Calculations on a C atom (in a molecule with no bond to the surface; bonded to H, 2 C and Ru; one of 5 alike) of intact adsorbed (2,4-dimethylpentadienyl)(ethylcyclopentadienyl)ruthenium on amorphous SiO2 with 4.1 OH per nm² (coverage 0.69 per nm²) with PBEsol ΔSCF on r2SCAN+rVV10 geometries (remark: not checked against measurements; one small patch, and a learned potential made the glass; the surface is metastable, as it has a lower form) yield a core-level C 1s binding-energy shift (relative to C bonded to H, 2 C and Ru in gaseous Ru(EtCp)(dmpd), a mean over 5 such atoms) of -0.03 eV.

Calculations on a C atom (in C5H7O2; bonded to O and 2 C; one of 2 alike) of reacted acetylacetone (enol) (split into C5H7O2 (on Hf) and H (on O)) on hydroxylated m-HfO$_{2}$(001) at a bridging OH coverage of 7.6 nm⁻² (coverage 0.95 per nm²) with HSE06 ΔSCF on r2SCAN+rVV10 geometries (remark: not checked against measurements; other products may be lower) yield a C 1s XPS binding-energy shift w.r.t. C bonded to O and 2 C in gas-phase 2,4-pentanedione (Hacac), bond lengths C-O 1.25 Å and C-C 1.43 to 1.50 Å of -0.96 eV.

Calculations on a C atom (bonded to 3 H and C) of intact adsorbed EtSH on Al$_{2}$O$_{3}$ (amorphous, bare surface) (coverage 0.90 per nm²) with HSE06 ΔSCF on r2SCAN+rVV10 geometries (remark: not checked against measurements; one small patch, and a learned potential made the glass; at best metastable, as a reacted form is lower) yield a ΔE$_{B}$(C 1s) relative to C bonded to 3 H and C in C2H5SH(g) of 0.09 eV.